Simulation summary

Formula, Symmetry, Functional, Result
BaCaNb4O12, P4/mmm, r2SCAN, hole mass (in the ab plane) 2.1 m_e; hole mass (along c) 2.3 m_e
Sr6Pt2N, P21/c, r2SCAN, energy of formation -0.7 eV per atom